Calculated properties

- MoO₃, isolated sheet, +0.5% uniaxial strain in its plane, at right angles to a shortest lattice vector: DFT-r2SCAN IP 8.95 eV
- SnBi₂Se₂Te₂, isolated sheet: DFT (LDA) (remark: doubtful) IP 4.91 eV
- Bi3ScSe3Te3, sheet: DFT-r2SCAN (remark: doubtful) IP 6.05 eV
- ordered Hf₀.₅Ti₀.₅AsBr, isolated sheet, +1% biaxial strain in its plane: DFT-HSE06 (remark: doubtful) IP 5.68 eV
- Sb₂S₃, isolated sheet: r²SCAN+D3(BJ) IP 5.81 eV
- GeSb2SeTe3, sheet, +3.6% uniaxial strain in its plane, at right angles to a shortest lattice vector, other dimensions held: PBE0@PBE (remark: doubtful) IP 6.30 eV
- SnSb₂Te₄, isolated sheet: DFT-PBEsol IP 5.06 eV
- MoSTe, sheet: DFT-HSE06 (remark: doubtful) IP 5.59 eV
- BiSbTa₂O₄S₄, isolated sheet: WC (remark: doubtful) IP 6.15 eV
- MoSe₂, isolated sheet, on the lattice of MoS2: AM05 IP 5.16 eV
- GeTe, sheet: rVV10 IP 4.49 eV
- ordered Sn₀.₅Ge₀.₅Sb₂Te₄, isolated sheet, +1% biaxial strain in its plane: DFT (LDA) IP 4.94 eV
- SnSSe, isolated sheet: HSE06@PBE (remark: doubtful) IP 6.55 eV
- ordered W₀.₅Mo₀.₅S₂, isolated sheet, on the lattice of WMoSe4: SCAN IP 5.82 eV
- HfS₂, isolated sheet: DFT-r2SCAN IP 6.73 eV
- InS, isolated sheet: DFT-HSE06 IP 6.95 eV